compound & case & method & remark & valence-band maximum (VBM) vs. vacuum above the slab [eV] & E$_C$ − E$_{vac}$,top [eV] \\
\hline
untwisted (0°) bilayer of SnS$_2$ atop HfS$_2$ with the stacking sequence AbC AbC & sites lettered from the bottom, anions in capitals, strained to a common lattice & optB86b-vdW & not checked against measurements & -6.588 & -5.453 \\